DFT results

LAK on r²SCAN geometries run on amorphous InGaZnO4 (a-InGaZnO4), H atom (neighbours Zn at 1.90 Å (which has 4 O), In at 1.91 Å (4 O); nearest O at 2.70 and 2.75 Å) at an O vacancy holding one H (charge +1; as H on metal; the missing O was bonded to 1 In, 2 Ga and 1 Zn; nearest metals Zn at 2.0 Å, Ga at 2.2 Å, In at 2.3 Å, Zn at 3.3 Å and Ga at 3.4 Å) (remark: such values missed their lab check, which had only other elements; a learned potential made the glass; includes a lasting rearrangement of the glass) finished: quadrupole coupling C_Q of ²H = 0.048 MHz, field-gradient asymmetry η = 0.09
r²SCAN run on a-InZnO (In:Zn = 1:1), H atom (neighbours Zn at 1.70 Å (which has 3 O), In at 2.15 Å (5 O), In at 2.24 Å (5 O); nearest O at 2.68 and 2.70 Å) at an O vacancy holding two H (charge +2; as one H on metal and a hydroxyl; the missing O was bonded to 3 In and 1 Zn; nearest metals Zn at 1.9 Å, In at 2.2 Å, In at 2.2 Å, In at 2.7 Å and Zn at 3.3 Å) (remark: such values missed their lab check, which had only other elements; a learned potential made the glass; the structure isn't a minimum in HSE06) finished: quadrupole coupling C_Q of ²H = 0.037 MHz, field-gradient asymmetry η = 0.52
r²SCAN run on a-GaZnO (Ga:Zn = 5:1), H atom (neighbours Ga at 1.57 Å (which has 3 O), Zn at 2.11 Å (4 O); nearest O at 2.51 and 2.59 Å) at an O vacancy holding two H (charge +2; as one H on metal and a hydroxyl; the missing O was bonded to 2 Ga and 2 Zn; nearest metals Ga at 1.8 Å, Zn at 2.2 Å, Ga at 2.3 Å, Zn at 2.5 Å and Ga at 3.2 Å) (remark: such values missed their lab check, which had only other elements; a learned potential made the glass) finished: quadrupole coupling C_Q of ²H = 0.068 MHz, field-gradient asymmetry η = 0.12
HSE06 on r²SCAN geometries run on amorphous In-Ga-Zn oxide (In:Ga:Zn = 1:4:1), H atom (neighbours Ga at 1.56 Å (which has 4 O); nearest O at 2.51 and 2.62 Å) at interstitial H (charge -1; as H on metal; nearest metals Ga at 1.6 Å, Zn at 2.5 Å, Ga at 2.7 Å, In at 2.9 Å and In at 3.3 Å) (remark: such values missed their lab check, which had only other elements; a learned potential made the glass; usually not the lowest form at this charge) finished: quadrupole coupling C_Q of ²H = 0.074 MHz, field-gradient asymmetry η = 0.07
LAK on r²SCAN geometries run on amorphous phase of In-Ga-Zn-O with 5:1:6 cation stoichiometry, H atom (neighbours In at 1.71 Å (which has 3 O), In at 2.25 Å (5 O), In at 2.45 Å (5 O); nearest O at 2.37 and 2.60 Å) at an O vacancy holding one H (charge +1; as H on metal; the missing O was bonded to 4 In; nearest metals In at 1.9 Å, In at 2.3 Å, In at 2.3 Å, In at 2.4 Å and In at 3.8 Å) (remark: such values missed their lab check, which had only other elements; a learned potential made the glass) finished: quadrupole coupling C_Q of ²H = 0.066 MHz, field-gradient asymmetry η = 0.16
r²SCAN run on amorphous In-Ga-Zn oxide (In:Ga:Zn = 2:1:2), H atom (neighbours Ga at 1.67 Å (which has 3 O), Zn at 1.75 Å (3 O); nearest O at 2.64 and 2.67 Å) at an O vacancy holding one H (charge -1; as H on metal; the missing O was bonded to 2 Ga and 1 Zn; nearest metals Zn at 1.7 Å, Ga at 1.8 Å, Ga at 2.6 Å, Zn at 2.9 Å and In at 3.2 Å) (remark: such values missed their lab check, which had only other elements; a learned potential made the glass; it may ionize in a larger cell; metals trap two of the electrons, and in HSE06 such forms are almost never as stable as charge +1; includes a lasting rearrangement of the glass) finished: quadrupole coupling C_Q of ²H = 0.071 MHz, field-gradient asymmetry η = 0.18
HSE06 on r²SCAN geometries run on amorphous phase of In-Ga-Zn-O with 1:1:4 cation stoichiometry, H atom (neighbours Zn at 1.64 Å (which has 2 O), Zn at 1.71 Å (4 O); nearest O at 2.57 and 2.82 Å) at an O vacancy holding one H (charge -1; as H on metal; the missing O was bonded to 4 Zn; nearest metals Zn at 1.1 Å, Zn at 1.6 Å, Zn at 2.2 Å, Zn at 3.2 Å and Zn at 3.3 Å) (remark: such values missed their lab check, which had only other elements; a learned potential made the glass; metals trap two of the electrons, and in HSE06 such forms are almost never as stable as charge +1; includes a lasting rearrangement of the glass) finished: quadrupole coupling C_Q of ²H = 0.068 MHz, field-gradient asymmetry η = 0.40
LAK on r²SCAN geometries run on amorphous In-Ga-Zn oxide (In:Ga:Zn = 2:2:1), H atom (of a hydroxyl; nearest O at 0.969 and 2.16 Å; its O has Ga at 2.07 Å (which has 5 O), In at 2.27 Å (5 O), In at 2.35 Å (6 O)) at interstitial H (charge -1; as a hydroxyl; nearest metals Ga at 2.4 Å, In at 2.6 Å, In at 2.7 Å, In at 3.2 Å and In at 3.2 Å) (remark: such values missed their lab check, which had only other elements; a learned potential made the glass; metals trap two of the electrons, and in HSE06 such forms are almost never as stable as charge +1; includes a lasting rearrangement of the glass) finished: quadrupole coupling C_Q of ²H = 0.289 MHz, field-gradient asymmetry η = 0.05
LAK on r²SCAN geometries run on amorphous phase of In-Ga-Zn-O with 10:1:1 cation stoichiometry, H atom (neighbours In at 1.84 Å (which has 5 O), In at 2.01 Å (3 O); nearest O at 2.69 and 2.73 Å) at an O vacancy holding two H (charge 0; as two H on metals; the missing O was bonded to 3 In; nearest metals In at 1.7 Å, In at 2.3 Å, In at 2.3 Å, In at 3.1 Å and In at 3.6 Å) (remark: such values missed their lab check, which had only other elements; a learned potential made the glass) finished: quadrupole coupling C_Q of ²H = 0.052 MHz, field-gradient asymmetry η = 0.37
LAK on r²SCAN geometries run on amorphous In-Zn oxide (In:Zn = 1:2), H atom (of a hydroxyl; nearest O at 0.970 and 2.38 Å; its O has Zn at 2.04 Å (which has 4 O), Zn at 2.06 Å (3 O), Zn at 2.10 Å (5 O)) at interstitial H (charge -1; as a hydroxyl; nearest metals Zn at 2.5 Å, Zn at 2.5 Å, Zn at 2.6 Å, Zn at 2.6 Å and In at 2.7 Å) (remark: such values missed their lab check, which had only other elements; a learned potential made the glass; it may ionize in a larger cell; metals trap two of the electrons, and in HSE06 such forms are almost never as stable as charge +1) finished: quadrupole coupling C_Q of ²H = 0.288 MHz, field-gradient asymmetry η = 0.01
HSE06 on r²SCAN geometries run on a-InGaO (In:Ga = 1:2), H atom (neighbours In at 1.77 Å (which has 5 O), In at 2.10 Å (5 O); nearest O at 2.48 and 2.65 Å) at an O vacancy holding one H (charge -1; as H on metal; the missing O was bonded to 4 In; nearest metals In at 2.0 Å, In at 2.1 Å, In at 2.2 Å, In at 2.8 Å and Ga at 3.3 Å) (remark: such values missed their lab check, which had only other elements; a learned potential made the glass; metals trap two of the electrons, and in HSE06 such forms are almost never as stable as charge +1) finished: quadrupole coupling C_Q of ²H = 0.056 MHz, field-gradient asymmetry η = 0.41
r²SCAN run on amorphous phase of In-Ga-Zn-O with 3:1:2 cation stoichiometry, H atom (neighbours Zn at 1.63 Å (which has 3 O), Zn at 1.67 Å (3 O); nearest O at 2.60 and 2.72 Å) at interstitial H (charge -1; as H on metal; nearest metals Zn at 1.6 Å, Zn at 1.7 Å, Ga at 3.1 Å, In at 3.3 Å and In at 3.3 Å) (remark: such values missed their lab check, which had only other elements; a learned potential made the glass; usually not the lowest form at this charge) finished: quadrupole coupling C_Q of ²H = 0.063 MHz, field-gradient asymmetry η = 0.53
LAK on r²SCAN geometries run on amorphous In2O3, H atom (neighbours In at 1.73 Å (which has 4 O), In at 2.00 Å (5 O); nearest O at 2.32 and 2.75 Å) at interstitial H (charge -1; as H on metal; nearest metals In at 1.7 Å, In at 2.0 Å, In at 3.0 Å, In at 3.1 Å and In at 3.1 Å) (remark: such values missed their lab check, which had only other elements; a learned potential made the glass; usually not the lowest form at this charge; includes a lasting rearrangement of the glass) finished: quadrupole coupling C_Q of ²H = 0.073 MHz, field-gradient asymmetry η = 0.26
LAK on r²SCAN geometries run on amorphous phase of In-Ga-Zn-O with 4:1:1 cation stoichiometry, H atom (of a hydroxyl; nearest O at 1.007 and 1.66 Å; its O has In at 2.22 Å (which has 6 O), In at 2.28 Å (5 O), In at 2.30 Å (5 O)) at interstitial H (charge +1; as a hydroxyl; nearest metals In at 2.7 Å, Ga at 2.7 Å, In at 2.7 Å, In at 2.8 Å and In at 2.9 Å) (remark: such values missed their lab check, which had only other elements; a learned potential made the glass) finished: quadrupole coupling C_Q of ²H = 0.175 MHz, field-gradient asymmetry η = 0.04
HSE06 on r²SCAN geometries run on amorphous In-Ga-Zn oxide (In:Ga:Zn = 1:1:2), H atom (neighbours In at 1.81 Å (which has 5 O), Zn at 1.94 Å (3 O); nearest O at 2.42 and 2.63 Å) at an O vacancy holding one H (charge -1; as H on metal; the missing O was bonded to 2 In and 2 Zn; nearest metals Zn at 1.6 Å, In at 1.9 Å, Zn at 2.3 Å, In at 2.8 Å and Zn at 3.5 Å) (remark: such values missed their lab check, which had only other elements; a learned potential made the glass; metals trap two of the electrons, and in HSE06 such forms are almost never as stable as charge +1) finished: quadrupole coupling C_Q of ²H = 0.058 MHz, field-gradient asymmetry η = 0.10
LAK on r²SCAN geometries run on amorphous Ga2O3, H atom (of a hydroxyl; nearest O at 0.975 and 1.89 Å; its O has Ga at 1.95 Å (which has 5 O), Ga at 1.96 Å (5 O)) at interstitial H (charge +1; as a hydroxyl; nearest metals Ga at 2.3 Å, Ga at 2.4 Å, Ga at 2.5 Å, Ga at 2.7 Å and Ga at 3.1 Å) (remark: such values missed their lab check, which had only other elements; a learned potential made the glass) finished: quadrupole coupling C_Q of ²H = 0.255 MHz, field-gradient asymmetry η = 0.10
HSE06 on r²SCAN geometries run on a-InZnO (In:Zn = 5:1), H atom (of a hydroxyl; nearest O at 1.000 and 1.62 Å; its O has Zn at 2.03 Å (which has 5 O), In at 2.18 Å (6 O), In at 2.36 Å (6 O)) at interstitial H (charge -1; as a hydroxyl; nearest metals Zn at 2.5 Å, In at 2.6 Å, In at 2.8 Å, In at 2.9 Å and In at 2.9 Å) (remark: such values missed their lab check, which had only other elements; a learned potential made the glass; it may ionize in a larger cell; metals trap two of the electrons, and in HSE06 such forms are almost never as stable as charge +1; includes a lasting rearrangement of the glass) finished: quadrupole coupling C_Q of ²H = 0.190 MHz, field-gradient asymmetry η = 0.02
HSE06 on r²SCAN geometries run on a-GaZnO (Ga:Zn = 2:1), H atom (of a hydroxyl; nearest O at 1.048 and 1.45 Å; its O has Ga at 1.89 Å (which has 4 O), Ga at 1.89 Å (4 O)) at interstitial H (charge +1; as a hydroxyl; nearest metals Ga at 2.2 Å, Ga at 2.3 Å, Ga at 2.6 Å, Ga at 2.8 Å and Ga at 3.4 Å) (remark: such values missed their lab check, which had only other elements; a learned potential made the glass) finished: quadrupole coupling C_Q of ²H = 0.107 MHz, field-gradient asymmetry η = 0.26
LAK on r²SCAN geometries run on amorphous In-Ga-Zn oxide (In:Ga:Zn = 2:1:1), H atom (of a hydroxyl; nearest O at 1.005 and 1.66 Å; its O has In at 2.13 Å (which has 5 O), In at 2.13 Å (6 O), In at 2.53 Å (3 O)) at interstitial H (charge -1; as a hydroxyl; nearest metals In at 2.6 Å, In at 2.6 Å, Ga at 2.6 Å, In at 3.0 Å and In at 3.1 Å) (remark: such values missed their lab check, which had only other elements; a learned potential made the glass; it may ionize in a larger cell; metals trap two of the electrons, and in HSE06 such forms are almost never as stable as charge +1; includes a lasting rearrangement of the glass) finished: quadrupole coupling C_Q of ²H = 0.181 MHz, field-gradient asymmetry η = 0.06
LAK on r²SCAN geometries run on amorphous In-Ga-Zn oxide (In:Ga:Zn = 1:2:1), H atom (of a hydroxyl; nearest O at 0.990 and 1.69 Å; its O has Zn at 2.06 Å (which has 4 O), In at 2.21 Å (5 O), In at 2.37 Å (5 O)) at interstitial H (charge -1; as a hydroxyl; nearest metals Zn at 2.3 Å, Zn at 2.4 Å, Ga at 2.5 Å, In at 2.7 Å and In at 3.0 Å) (remark: such values missed their lab check, which had only other elements; a learned potential made the glass; metals trap two of the electrons, and in HSE06 such forms are almost never as stable as charge +1) finished: quadrupole coupling C_Q of ²H = 0.216 MHz, field-gradient asymmetry η = 0.08
HSE06 on r²SCAN geometries run on amorphous In-Zn oxide (In:Zn = 2:1), H atom (neighbours Zn at 1.76 Å (which has 3 O), In at 1.84 Å (5 O); nearest O at 2.59 and 2.60 Å) at an O vacancy holding one H (charge +1; as H on metal; the missing O was bonded to 3 In and 1 Zn; nearest metals Zn at 2.2 Å, In at 2.2 Å, In at 2.3 Å, In at 2.3 Å and Zn at 3.4 Å) (remark: such values missed their lab check, which had only other elements; a learned potential made the glass) finished: quadrupole coupling C_Q of ²H = 0.066 MHz, field-gradient asymmetry η = 0.23
r²SCAN run on amorphous phase of In-Ga-Zn-O with 4:2:3 cation stoichiometry, H atom (of a hydroxyl; nearest O at 1.003 and 1.64 Å; its O has In at 2.11 Å (which has 6 O), Zn at 2.17 Å (5 O), In at 2.27 Å (6 O)) at interstitial H (charge -1; as a hydroxyl; nearest metals In at 2.6 Å, In at 2.8 Å, Zn at 2.8 Å, In at 2.9 Å and Zn at 3.0 Å) (remark: such values missed their lab check, which had only other elements; a learned potential made the glass; it may ionize in a larger cell; metals trap two of the electrons, and in HSE06 such forms are almost never as stable as charge +1) finished: quadrupole coupling C_Q of ²H = 0.189 MHz, field-gradient asymmetry η = 0.04
HSE06 on r²SCAN geometries run on a-GaZnO (Ga:Zn = 1:1), H atom (neighbours Zn at 1.63 Å (which has 3 O), Ga at 1.64 Å (3 O); nearest O at 2.54 and 2.66 Å) at an O vacancy holding two H (charge +2; as one H on metal and a hydroxyl; the missing O was bonded to 2 Ga and 1 Zn; nearest metals Ga at 1.7 Å, Ga at 2.1 Å, Zn at 2.2 Å, Zn at 3.3 Å and Zn at 3.5 Å) (remark: such values missed their lab check, which had only other elements; a learned potential made the glass) finished: quadrupole coupling C_Q of ²H = 0.113 MHz, field-gradient asymmetry η = 0.03
r²SCAN run on amorphous phase of In-Ga-Zn-O with 1:3:6 cation stoichiometry, H atom (neighbours Zn at 1.79 Å (which has 3 O), In at 1.92 Å (4 O); nearest O at 2.84 and 2.86 Å) at an O vacancy holding one H (charge +1; as H on metal; the missing O was bonded to 1 In and 2 Zn; nearest metals Zn at 1.9 Å, In at 2.1 Å, Zn at 2.4 Å, Zn at 3.0 Å and Zn at 3.0 Å) (remark: such values missed their lab check, which had only other elements; a learned potential made the glass) finished: quadrupole coupling C_Q of ²H = 0.034 MHz, field-gradient asymmetry η = 0.75
LAK on r²SCAN geometries run on amorphous In-Ga-Zn oxide (In:Ga:Zn = 1:3:2), H atom (neighbours Zn at 1.76 Å (which has 3 O), In at 1.83 Å (5 O); nearest O at 2.40 and 2.57 Å) at interstitial H (charge -1; as H on metal; nearest metals Zn at 1.8 Å, In at 1.8 Å, Ga at 2.6 Å, Zn at 2.9 Å and Zn at 3.0 Å) (remark: such values missed their lab check, which had only other elements; a learned potential made the glass; usually not the lowest form at this charge) finished: quadrupole coupling C_Q of ²H = 0.058 MHz, field-gradient asymmetry η = 0.20
LAK on r²SCAN geometries run on a-InZnO (In:Zn = 1:3), H atom (of a hydroxyl; nearest O at 0.996 and 1.75 Å; its O has Zn at 1.98 Å (which has 4 O), In at 2.17 Å (5 O), Zn at 2.33 Å (5 O)) at interstitial H (charge +1; as a hydroxyl; nearest metals Zn at 2.5 Å, In at 2.6 Å, Zn at 2.6 Å, Zn at 2.6 Å and Zn at 2.6 Å) (remark: such values missed their lab check, which had only other elements; a learned potential made the glass) finished: quadrupole coupling C_Q of ²H = 0.203 MHz, field-gradient asymmetry η = 0.04
HSE06 on r²SCAN geometries run on amorphous In-Ga oxide (In:Ga = 1:5), H atom (of a hydroxyl; nearest O at 0.992 and 1.61 Å; its O has Ga at 1.97 Å (which has 6 O), In at 2.21 Å (5 O), In at 2.63 Å (5 O)) at interstitial H (charge -1; as a hydroxyl; nearest metals Ga at 2.4 Å, Ga at 2.4 Å, In at 2.5 Å, In at 2.6 Å and Ga at 3.0 Å) (remark: such values missed their lab check, which had only other elements; a learned potential made the glass; metals trap two of the electrons, and in HSE06 such forms are almost never as stable as charge +1) finished: quadrupole coupling C_Q of ²H = 0.205 MHz, field-gradient asymmetry η = 0.09
r²SCAN run on amorphous Ga-Zn oxide (Ga:Zn = 1:2), H atom (of a hydroxyl; nearest O at 0.989 and 1.73 Å; its O has Ga at 1.88 Å (which has 4 O), Zn at 1.99 Å (4 O)) at interstitial H (charge +1; as a hydroxyl; nearest metals Ga at 2.4 Å, Zn at 2.4 Å, Zn at 2.4 Å, Zn at 2.7 Å and Zn at 2.9 Å) (remark: such values missed their lab check, which had only other elements; a learned potential made the glass; includes a lasting rearrangement of the glass) finished: quadrupole coupling C_Q of ²H = 0.218 MHz, field-gradient asymmetry η = 0.10